A Cl atom (bonded to In, and to Hf of the surface) of intact adsorbed InCl3 on amorphous HfO2 with 6.7 OH per nm² (coverage 0.84 per nm²) was studied in r2SCAN on r2SCAN+rVV10 geometries (remark: one small patch, and a learned potential made the glass), where its ground-state QTAIM charge of Cl equals -0.67 e, its Bader atomic charge q(Cl) in the core-hole final state, hole charge counted equals 0.04 e and its adsorbate's uptake of Bader electrons in response to core ionisation (overstates the charge transfer) equals 0.20.

A Cl atom (in CH3AlCl; bonded to Al; accepting an H bond from O) of the adsorbed product of the step O-H* + AlMe2Cl → O-AlMeCl* + CH4 on non-crystalline Ta2O5 carrying 4.7 OH per nm² of surface (coverage 0.79 per nm²) was studied in r2SCAN on r2SCAN+rVV10 geometries (remark: one small patch, and a learned potential made the glass; the surface is metastable, as it has a lower form; the product may have lower forms), where its ground-state QTAIM charge of Cl equals -0.82 e, its Bader atomic charge q(Cl) in the core-hole final state, hole charge counted equals 0.01 e and its adsorbate's uptake of Bader electrons in response to core ionisation (overstates the charge transfer) equals 0.12.

Interstitial Cl in TaSi2 in P6222 (most stable site, Cl next to 6 Si and 2 Ta, host Si displaced off the lattice sites) was studied in r²SCAN, where its partial charge on chlorine from Bader analysis equals -1.12 e and its Cl Bader volume equals 15.0 Å3.

Within r2SCAN on r2SCAN+rVV10 geometries, a Cl atom (in Cl4Ta; bonded to Ta; one of 2 alike) of reacted TaCl5 (split into Cl4Ta (on In and O) and Cl (on In)) on clean bixbyite In2O3(111) surface (coverage 0.56 per nm²) (remark: other products may be lower) is found to have a ground-state QTAIM charge of Cl of -0.54 e, a Bader atomic charge q(Cl) in the core-hole final state, hole charge counted of 0.11 e, an adsorbate's uptake of Bader electrons in response to core ionisation (overstates the charge transfer) of 0.32 and a spread of the Cl 2p3/2 initial-state shifts across like atoms (highest minus lowest) of 0.27 eV.

A Cl atom (in ClTi; bonded to Ti, and to W of the surface) of the adsorbed product of the step TiCl2* → TiCl* + Cl* (earlier: TiCl4 dissociates at its bond to Cl, then the fragment gives Cl to the face) on bare W(110) (coverage 0.88 per nm²) was studied in r2SCAN on r2SCAN+rVV10 geometries (remark: the product may have lower forms), where its ground-state QTAIM charge of Cl equals -0.66 e, its Bader atomic charge q(Cl) in the core-hole final state, hole charge counted equals -0.08 e and its adsorbate's uptake of Bader electrons in response to core ionisation (overstates the charge transfer) equals 0.69.

A Cl atom (bonded to Si, and to Zr of the surface) of intact adsorbed SiH2Cl2 on bare monoclinic ZrO2(-111) (coverage 0.75 per nm²) was studied in r2SCAN on r2SCAN+rVV10 geometries (remark: at best metastable, as a reacted form is lower), where its ground-state QTAIM charge of Cl equals -0.75 e, its Bader atomic charge q(Cl) in the core-hole final state, hole charge counted equals -0.02 e and its adsorbate's uptake of Bader electrons in response to core ionisation (overstates the charge transfer) equals 0.20.

Within r²SCAN, Cl trapped at a vacancy of N in HfN in Fm-3m (Cl next to 6 Hf and 12 N) is found to have a partial charge on chlorine from Bader analysis of -1.05 e and a Cl Bader volume of 16.2 Å3.

A Cl atom (bonded to Al of the surface) of the adsorbed product of the step BCl3 → BCl2* + Cl* on clean Al(111) surface (coverage 0.91 per nm²) was studied in r2SCAN on r2SCAN+rVV10 geometries (remark: the product may have lower forms), where its ground-state QTAIM charge of Cl equals -0.82 e, its Bader atomic charge q(Cl) in the core-hole final state, hole charge counted equals -0.10 e and its adsorbate's uptake of Bader electrons in response to core ionisation (overstates the charge transfer) equals 0.37.

Within r2SCAN on r2SCAN+rVV10 geometries, a Cl atom (bonded to 4 Cu of the surface) of reacted SiH2Cl2 (split into ClH2Si (on Cu) and Cl (on Cu)) on clean Cu(100) surface (coverage 0.99 per nm²) (remark: other products may be lower) is found to have a ground-state QTAIM charge of Cl of -0.57 e, a Bader atomic charge q(Cl) in the core-hole final state, hole charge counted of -0.05 e and an adsorbate's uptake of Bader electrons in response to core ionisation (overstates the charge transfer) of 0.55.

A Cl atom (bonded to Ga of the surface; accepting an H bond from O) of reacted SiMe3Cl (split into C3H10OSi (with OH from the slab, with no bond to the surface) and Cl (on Ga)) on GaN(10-10) with coadsorbed OH and H, one on each first-layer Ga and N atom, respectively (coverage 1.01 per nm²) was studied in r2SCAN on r2SCAN+rVV10 geometries (remark: other products may be lower), where its ground-state QTAIM charge of Cl equals -0.63 e, its Bader atomic charge q(Cl) in the core-hole final state, hole charge counted equals 0.08 e and its adsorbate's uptake of Bader electrons in response to core ionisation (overstates the charge transfer) equals 0.25.

Within r2SCAN on r2SCAN+rVV10 geometries, a surface Cl atom (bonded to Si, and to Hf of the adsorbate; 0.9 Å below the adsorbate-free surface's top heavy atom) beside intact adsorbed Hf(NMe2)4 on Si0.5Ge0.5(100)-(2×1), with one Cl on each dimer atom (coverage 0.82 per nm²) (remark: one random arrangement of the alloy; at best metastable, as a reacted form is lower) is found to have a ground-state QTAIM charge of Cl of -0.74 e and a Bader atomic charge q(Cl) in the core-hole final state, hole charge counted of -0.07 e.